Simulation summary

[DFT-r2SCAN] Li9Y (P4/mmm): maximum zone-center phonon frequency without the nonanalytic correction = 346 cm⁻¹, frequency of the lowest-lying optical mode = 60 cm⁻¹, Y vibrational wavenumber (in phase with its own images) = 80 cm⁻¹
[DFT-r2SCAN] TiBeB4 (Immm): maximum zone-center phonon frequency without the nonanalytic correction = 933 cm⁻¹, frequency of the lowest-lying optical mode = -180 cm⁻¹
[DFT-r2SCAN] Na5Ir2HF12 (P1): maximum zone-center phonon frequency without the nonanalytic correction = 1377 cm⁻¹, ν (strongest IR line) = 1377 cm⁻¹, IR intensity ratio I_max/ΣI = 51 %, integrated molar absorption coefficient of the strongest IR line = 4487 km/mol per formula unit, total IR intensity per unit volume = 34.67 km/mol per Å³
[DFT-r2SCAN] K2PoF6 (P-31m): maximum zone-center phonon frequency without the nonanalytic correction = 515 cm⁻¹
[r²SCAN+rVV10] RbPS2Cl2 (C2/c): maximum zone-center phonon frequency without the nonanalytic correction = 713 cm⁻¹
[r²SCAN+rVV10] PbCl2-type SnCl2: maximum zone-center phonon frequency without the nonanalytic correction = 254 cm⁻¹, wavenumber of the most intense Raman band = 202 cm⁻¹, scattering efficiency S of the strongest band at Raman shifts above 50 cm⁻¹ = 634.4 10⁻⁹ per cm and steradian, differential Raman cross-section per unit volume summed over all non-LO lines above 50 cm⁻¹ = 2390.6 10⁻⁹ per cm and steradian, integrated intensity of the dominant Raman line normalised to the sum over all lines above 50 cm⁻¹ (LO lines excluded) = 27 %
[r²SCAN+rVV10] CsBeBr3 (Immm): maximum zone-center phonon frequency without the nonanalytic correction = 563 cm⁻¹, position of the strongest Raman peak between 120 and 400 cm⁻¹ = 191 cm⁻¹, Raman scattering efficiency of the strongest peak in the 120–400 cm⁻¹ range = 78.8 10⁻⁹ per cm and steradian, combined scattering efficiency of all Raman peaks from 120 to 400 cm⁻¹ (longitudinal optical phonons omitted) = 113.5 10⁻⁹ per cm and steradian, peak area of the strongest Raman mode in the 120–400 cm⁻¹ region normalized to the area of the entire spectrum = 40 %
[DFT-r2SCAN] SrNi2Ga5 (Immm): maximum zone-center phonon frequency without the nonanalytic correction = 316 cm⁻¹, frequency of the lowest-lying optical mode = 49 cm⁻¹, Sr vibrational wavenumber (in phase with its own images) = 114 cm⁻¹